First-principles data

1. KCuH2 (C2/m): B3PW91 theoretical maximum bandgap in the neighbourhood of the Fermi energy 2.704 eV, theoretical electronic gap between occupied and empty levels 2.704 eV
2. (100) RuCs₂O₂Cl₄ surface (I4/mmm), 14.5 Å thick film: HSE06 hybrid DFT ionization energy 7.54 eV
3. (001) PtVB surface (Cmcm), 4.4 Å thick film: HSE06 hybrid DFT (remark: doubtful) work function Φ 4.98 eV
4. CoIr₂Ge₄, (110)-oriented slab, about 10 Å thick, orientation given in the ordered crystal's axes, with silicon in place of the outermost germanium: r2SCAN meta-GGA theoretical band-gap energy 0.00 eV
5. TaScMg₂O₆ (R3), neutral Sc vacancy, 40 atoms per supercell: r2SCAN meta-GGA total spin magnetic moment of the cell 3 μB, highest spin moment of any atom 0.718 μB
6. (112̄0) HfScN₂ surface (R3̄m), 9.5 Å thick film: HSE06 hybrid DFT (remark: doubtful: it includes the strain energy of another functional's geometry) surface energy γ 3.15 J/m²
7. Ga₃CuIr₄La₂ (P4̄m2), neutral Ga-on-Ir antisite (site 1 of 3), 30 atoms per supercell: r²SCAN+D3(BJ)-ATM electronic DOS in a window of about ±0.4 eV centered on the Fermi energy 0.446 states/eV per atom
8. AlAgAu₄Mg₂ (R3̄m), neutral Mg-on-Al antisite, 32 atoms per supercell: optB88-vdW electronic DOS in a window of about ±0.4 eV centered on the Fermi energy 0.255 states/eV per atom
9. Sc4TiAs5 (I4/m): r2SCAN meta-GGA formation energy per atom -1.48 eV atom⁻¹
10. (112̄0) SnZnNb₄C₂ surface (P6̄m2), 6.3 Å thick film: r²SCAN+D3(BJ) work function Φ 3.71 eV
11. (001) Ga₃Sr₂ surface (Cmcm), 10.8 Å thick film: r2SCAN meta-GGA work function Φ 3.23 eV
12. Co₂LaAsN (Cmcm): optPBE-vdW electronic DOS in a window of about ±0.4 eV centered on the Fermi energy 0.816 states/eV per atom, DOS spin polarization near EF -7.34 %, highest spin moment of any atom 0.599 μB
13. KMgSbBr5Cl (P1): GGA-PBEsol B0 13 GPa
14. (0001) Bi₂Se₃ surface (R3̄c), 13.0 Å thick film: GGA-PBEsol ionization energy 4.76 eV
15. Bi₂O₂ClBr (P4mm), 2D form, 2-layer: rev-vdW-DF2 (remark: doubtful) E_vac − E_CBM 5.06 eV
16. (100) Gd₂Te₃ surface (Pnma), 11.9 Å thick film: HSE06 hybrid DFT (remark: doubtful: it includes the strain energy of another functional's geometry) surface energy γ 0.28 J/m²
17. Sn₃Zr₅S (P6₃/mcm), neutral Zr vacancy (17-fold site), 36-atom supercell, elemental reference states: HSE06 hybrid DFT (remark: doubtful: it includes the strain energy of another functional's geometry) formation enthalpy 2.59 eV
18. VNb₄C₅ (C2/m): GGA-PBEsol formation energy per atom -0.58 eV atom⁻¹
19. Ga₈Ag₆Pd₂SrBa₃ (Fmm2): GGA-PBEsol formation energy per atom -0.39 eV atom⁻¹
20. MgCaF₄ (I4₁md): HSE06 hybrid DFT B0 78 GPa
21. Pt₆Y₂Si (R3̄m): r2SCAN meta-GGA V/N 17.6 A^3/atom
22. RuNb₁₅ (Pm3̄m), neutral Nb vacancy (site 2 of 4), 32 atoms per supercell: r2SCAN meta-GGA mean outward relaxation of the nearest neighbours around the defect -0.100 Å, maximum host-atom displacement 0.101 Å
23. Sn₂Se₃ (R3̄m), 2D form, 2-layer: DFT-LDA electronic DOS in a window of about ±0.2 eV centered on the Fermi energy 0.401 states/eV per atom
24. (101̄0) AlHf₂C MAX phase surface, 8.4 Å thick film: GGA-PBEsol work function Φ 3.95 eV